DFT results

We ran HSE06 on a (11-20)-oriented Sr2P surface [R-3m, No. 166] (11.1 Å slab) and found that its calculated band gap is 0.0 eV.
We ran HSE06 on a neutral hydrogen interstitial (H_i) in Lu2GeSiO7 [Cm, No. 8] (33-atom supercell) and found that its largest shift of a host atom is 0.458 Å.
We ran LDA on magnesium substituting for tungsten (Mg_W) in scheelite CaWO4 (1 of 8 replaced) (remark: doubtful: it includes the strain energy of another functional's geometry) and found that its substitution energy is 10.0 eV.
When a (001)-oriented MoAl2 surface [Cmcm, No. 63] (11.0 Å slab) is calculated with r2SCAN+D3(BJ), the surface energy is 2.7 J/m2.
When Bi6S11I [Cm, No. 8] (two widely spaced dopants) is calculated with r2SCAN+D4 (remark: doubtful: it includes the strain energy of another functional's geometry), the interaction energy of the pair (negative for attraction) is -0.489 eV.
We ran PBEsol on a neutral Zr vacancy in Zr6AgIn [Pm-3] (32-atom cell) and found that its density of states within about 0.4 eV of the Fermi level is 1.053 states/eV per atom.
We ran r2SCAN+SOC on indium substituting for silver (In_Ag) in Au4Ag [I4/mmm, No. 139] (1 of 5 replaced) (remark: doubtful: it includes the strain energy of another functional's geometry) and found that its substitution energy is -0.3 eV.
We ran LDA on the (101) surface of La3Zn2 [I4/mmm] (11.0 Å film) (remark: doubtful: it includes the strain energy of another functional's geometry) and found that its surface energy is 1.1 J/m2.
When a neutral Ge vacancy (9-fold site) in BaRh6Ge4 [P-6m2] (33-atom cell, from the pure elements) is calculated with SOGGA (remark: doubtful: it includes the strain energy of another functional's geometry), the formation energy is 5.2 eV.
When a neutral platinum-on-tantalum antisite defect (Pt_Ta) in Ta2PtAl3 [R-3m, No. 166] (24-atom supercell) is calculated with r2SCAN+D3(BJ)-ATM, the density of states within about 0.4 eV of the Fermi level is 0.403 states/eV per atom.
When a neutral vacant sulfur site (Va_S) in shandite-type Co3Sn2S2 (28-atom supercell) is calculated with r2SCAN, the mean outward shift of the defect site's first shell of neighbours is -0.101 Å and the largest shift of a host atom is 0.142 Å.
We ran PBEsol on a neutral vacant tantalum site (Va_Ta) (14-fold site) in Ta8Cr [I4/mmm, No. 139] (27-atom supercell) and found that its density of states within about 0.4 eV of the Fermi level is 1.253 states/eV per atom.